ordered Hf0.5Zr1.5Pd in Fmm2, No. 42
functional: r²SCAN
formation energy from the elements: -0.5 eV per atom